Calculated properties

Pt7AlGe2 (I4/mmm, #139), Sb-for-Ge substitution, 1-in-6 replacement by DFT (LDA) => DOS near E_F (about ±0.4 eV) 0.410 states/eV per atom
Cd2OSe(100) (Cmc21, #36), 3.7 Å slab by r2SCAN+D3(BJ)-ATM => theoretical bandgap 2.1 eV
Pd6Au5Ag (P2/m, #10) by r2SCAN+SOC => DOS near E_F (about ±0.4 eV) 0.739 states/eV per atom
Ta5Mo(110) (P4/mmm, #123), 4.6 Å slab by HISS => electron work function 4.8 eV
strontium metavanadate (C2/c, #15) by DFT-PBEsol (remark: without LO-TO splitting) => maximum zone-center phonon frequency (no LO-TO splitting) 978 cm-1
La3CrAl3Ge2 (P-62m), (10-10) surface, 6.2 Å film by DFT-r2SCAN => DOS near E_F (about ±0.2 eV) 0.435 states/eV per atom, spin polarization near E_F -14.85 %, largest atomic spin magnetic moment 3.762 μB
MoPtNi2 (Pnma), Au substituting for Pt, 1 in 8 by DFT-HSE06 (remark: doubtful: it includes the strain energy of another functional's geometry) => substitution energy E_sub 1.3 eV
TiZn (P4/mmm, #123), Ta-for-Ti substitution, 1-in-16 replacement by DFT-r2SCAN => a-axis lattice constant 2.839 Å, cell length c 3.777 Å, average bond length at the dopant site (12 nearest neighbors) 2.791 Å, relative change in volume per atom 0.114 %
purple plague (AuAl2) (Fm-3m, #225), Ga-for-Au substitution, Ga doping level: 5% by DFT-r2SCAN => a-axis lattice constant 6.008 Å, average bond length at the dopant site (8 nearest neighbors) 2.629 Å, relative change in volume per atom -0.146 %
ZrTaAlC (P63mc, #186), O-for-C substitution, O doping level: 25% by DFT-HSE06 => DOS near E_F (about ±0.4 eV) 0.251 states/eV per atom
In2Ga4As5Sb (Pm), Sn substituting for Ga (site 1 of 4), 1 in 8 by DFT-PBEsol (remark: doubtful) => substitution energy E_sub 0.7 eV
Sr2ZnNSb (P21/m), neutral Sb vacancy, 30-atom cell by r2SCAN+D3(BJ) => cell spin magnetic moment 1 μB, largest atomic spin magnetic moment 0.017 μB
Pd4Au5(100) (I4/mmm, #139), 12.8 Å slab by DFT-PBEsol (remark: doubtful) => DOS near E_F (about ±0.2 eV) 0.801 states/eV per atom
Ga7Te10 (R32), Li substituting for Ga (site 2 of 3), 1 in 14 by B1WC => theoretical widest band gap in the vicinity of the Fermi level 1.858 eV, theoretical gap between the highest occupied and lowest unoccupied levels 1.858 eV
Zr3InC (C2/m, #12) by r2SCAN+SOC => volume 19 Å^3/atom
RaMnSbF(100) (P4/nmm, #129), 6.7 Å slab by HSE03 (remark: not the ground state) => largest atomic spin magnetic moment 4.191 μB
ε-tantalum mononitride (P-62m, #189), K-for-Ta substitution (6-fold site), 1-in-18 replacement by HSE12s => DOS near E_F (about ±0.4 eV) 0.151 states/eV per atom
Si4C3Ge (Pmc21) by DFT-PBEsol => heat of formation 0.0 eV atom⁻¹
Hf2Zr2NbS10 (P-3m1, #164), neutral S-on-Hf antisite defect, 45-atom cell, chemical potentials of the pure elements by rVV10 => defect formation energy 6.2 eV
Ru5PdGa5Pb (C2), close pair by PET-MAD-S 1.6 (machine-learned potential) => E_int of the pair (< 0 for attraction) -0.060 eV
magnesium cyanamide (R-3m, #166), Pd-for-Mg substitution, 1-in-16 replacement by DFT-r2SCAN => cell spin magnetic moment 1.999 μB, largest atomic spin magnetic moment 1.200 μB
YPt2Cu (I4/mmm), (100) surface, 4.1 Å film by DFT-HSE06 => DOS near E_F (about ±0.2 eV) 0.323 states/eV per atom
HfZrSe2Te2 (Pm, #6), freestanding sheet, thickness 1 layer by r2SCAN+D3(BJ) => electron affinity (EA) 4.8 eV
CdHg2SeTe2 (Imm2, #44) by DFT-HSE06 (remark: doubtful: it includes the strain energy of another functional's geometry) => heat of formation -0.4 eV atom⁻¹
WC-type ZrSe (P-6m2, #187) by DFT-r2SCAN => DOS near E_F (about ±0.4 eV) 0.149 states/eV per atom
Ta4CoAl(101) (P4/mcc, #124), 7.8 Å slab by mBEEF => DOS near E_F (about ±0.2 eV) 0.989 states/eV per atom
KNaZn2BiSb (Cm, #8) by DFT-r2SCAN => a-axis lattice constant 7.903 Å, lattice parameter b 4.566 Å, cell length c 9.711 Å, density 4.963 g/cm^3, ⟨d_NN⟩ 2.926 Å, mean nearest-neighbour (NN) distance of zinc for a coordination number of 7 3.108 Å
CrIr (P-6m2, #187) by DFT-r2SCAN => a-axis lattice constant 2.664 Å, cell length c 4.193 Å, density 15.74 g/cm^3, ⟨d_NN⟩ 2.600 Å, shortest nearest-neighbor distance 2.600 Å
Ba8RhAu4 (R-3m, #166), In-for-Au substitution (site 1 of 2), 1-in-8 replacement by PET-MAD-S 1.6 (machine-learned potential) => substitution energy E_sub 1.0 eV
InAlPSb (Pmc21, #26), neutral Sb-on-In antisite defect, 32-atom cell, chemical potentials of the pure elements by LAK (remark: doubtful: it includes the strain energy of another functional's geometry) => defect formation energy 2.0 eV
LaBiO3(010) (P21/c, #14), 12.7 Å slab by DFT-HSE06 (remark: doubtful: the cells may differ in a second way, such as a distortion that only some of them made, so their differences needn't come from the stated change) => E_vac − E_VBM 5.4 eV
GeSb2Se2Te2 (Cm, #8), S-for-Te substitution (next to 3 Ge and 3 Sb), 1-in-12 replacement by DFT-HSE06 => theoretical widest band gap in the vicinity of the Fermi level 0.248 eV, theoretical gap between the highest occupied and lowest unoccupied levels 0.248 eV